Computed values

Formula  Symmetry  Case  Method  Result
SrCeCu2O4  C2/c, no. 15  -  HSE  theoretical minimum direct band gap 2.74 eV
NaPt  P-6m2  -  GGA-PBE  net magnetic moment μ 0.00 μB/atom
InSe: monolayer InSe with 1 F and 2 O added, structure f609b8  -  -  Ours   (PBEsol)  E − E_initial 0.23 eV
TlPaO3  Pm-3m, no. 221  (1 0 0) slab  r²SCAN  ionization potential (IP) 5.52 eV